gaseous Pt(OH)(dmap), name: (1-dimethylamino-2-propoxo)(hydroxo)platinum
functional: G0W0@ωB97X-D3(BJ)//ωB97X-D3(BJ)
remark: not checked against measurements
electron binding energy of occupied level 19, numbered downward from the highest with degenerate levels taken together: 17.5 eV
electron binding energy of occupied level 20, numbered downward from the highest with degenerate levels taken together: 19.3 eV
electron binding energy of occupied level 21, numbered downward from the highest with degenerate levels taken together: 21.0 eV
electron binding energy of occupied level 22, numbered downward from the highest with degenerate levels taken together: 23.1 eV
electron binding energy of occupied level 23, numbered downward from the highest with degenerate levels taken together: 23.9 eV
electron binding energy of occupied level 24, numbered downward from the highest with degenerate levels taken together: 24.5 eV

gaseous TiPh(OMe)3, name: trimethoxo(phenyl)titanium
functional: G0W0@ωB97X-D3(BJ)//ωB97X-D3(BJ)
remark: not checked against measurements
electron binding energy of occupied level 19, numbered downward from the highest with degenerate levels taken together: 21.9 eV
electron binding energy of occupied level 20, numbered downward from the highest with degenerate levels taken together: 22.9 eV
electron binding energy of occupied level 21, numbered downward from the highest with degenerate levels taken together: 25.7 eV
electron binding energy of occupied level 22, numbered downward from the highest with degenerate levels taken together: 30.1 eV

gaseous CoCp2, name: bis(cyclopentadienyl)cobalt
functional: G0W0@ωB97X-D3(BJ)//ωB97X-D3(BJ)
remark: not checked against measurements; a ground state's spin is unsure
electron binding energy of occupied level 19, numbered downward from the highest with degenerate levels taken together: 13.8 eV
electron binding energy of occupied level 20, numbered downward from the highest with degenerate levels taken together: 17.3 eV
electron binding energy of occupied level 21, numbered downward from the highest with degenerate levels taken together: 17.5 eV
electron binding energy of occupied level 22, numbered downward from the highest with degenerate levels taken together: 17.8 eV
electron binding energy of occupied level 23, numbered downward from the highest with degenerate levels taken together: 22.4 eV
electron binding energy of occupied level 24, numbered downward from the highest with degenerate levels taken together: 26.9 eV

gaseous Fe(CO)3(py), name: tricarbonyl(pyridine)iron
functional: G0W0@ωB97X-D3(BJ)//ωB97X-D3(BJ)
remark: not checked against measurements
electron binding energy of occupied level 19, numbered downward from the highest with degenerate levels taken together: 17.1 eV
electron binding energy of occupied level 20, numbered downward from the highest with degenerate levels taken together: 17.2 eV
electron binding energy of occupied level 21, numbered downward from the highest with degenerate levels taken together: 17.8 eV
electron binding energy of occupied level 22, numbered downward from the highest with degenerate levels taken together: 18.2 eV
electron binding energy of occupied level 23, numbered downward from the highest with degenerate levels taken together: 18.8 eV
electron binding energy of occupied level 24, numbered downward from the highest with degenerate levels taken together: 21.6 eV

gaseous IrCp(CO)(thf), name: carbonyl(cyclopentadienyl)(tetrahydrofuran)iridium
functional: G0W0@ωB97X-D3(BJ)//ωB97X-D3(BJ)
remark: not checked against measurements
electron binding energy of occupied level 19, numbered downward from the highest with degenerate levels taken together: 17.8 eV
electron binding energy of occupied level 20, numbered downward from the highest with degenerate levels taken together: 17.8 eV
electron binding energy of occupied level 21, numbered downward from the highest with degenerate levels taken together: 20.3 eV
electron binding energy of occupied level 22, numbered downward from the highest with degenerate levels taken together: 20.6 eV
electron binding energy of occupied level 23, numbered downward from the highest with degenerate levels taken together: 22.4 eV
electron binding energy of occupied level 24, numbered downward from the highest with degenerate levels taken together: 24.4 eV

gaseous BMe2(dmae), name: (2-dimethylaminoethoxy)dimethylborane
functional: G0W0@ωB97X-D3(BJ)//ωB97X-D3(BJ)
remark: not checked against measurements
electron binding energy of occupied level 19, numbered downward from the highest with degenerate levels taken together: 21.1 eV
electron binding energy of occupied level 20, numbered downward from the highest with degenerate levels taken together: 21.5 eV
electron binding energy of occupied level 21, numbered downward from the highest with degenerate levels taken together: 22.1 eV
electron binding energy of occupied level 22, numbered downward from the highest with degenerate levels taken together: 24.0 eV
electron binding energy of occupied level 23, numbered downward from the highest with degenerate levels taken together: 29.4 eV
electron binding energy of occupied level 24, numbered downward from the highest with degenerate levels taken together: 30.7 eV